Formula	Space group	Functional	Remark	Result
C<sub>2</sub>HgN<sub>2</sub>Se<sub>2</sub>	C2/m	SevenNet-l3i5+D3(BJ) (machine-learned potential)	doubtful: it relaxed to a cell whose proportions differ from the given one's by over 8%	ΔH<sub>f</sub> 0.4 eV atom⁻¹
CoGaNbRu	F-43m	DFT (r2SCAN)	-	average DOS within approximately ±0.2 eV of the Fermi level 0.384 states/eV per atom; avg. Fermi velocity v<sub>F</sub> 3.435 10⁵ m/s; spin polarisation in the vicinity of the Fermi level 96.76 %; isotropic shear modulus μ (Hill approximation) 77.84 GPa; Young's modulus E in the Hill approximation 208.6 GPa; elastic constant C<sub>11</sub> 277.0 GPa
CdZrSi2O7	C2	hybrid DFT (HSE06)	-	computed band gap 5.5 eV
Cu<sub>8</sub>Ir	I4/mmm	GAM	-	ΔH<sub>f</sub> 0.1 eV atom⁻¹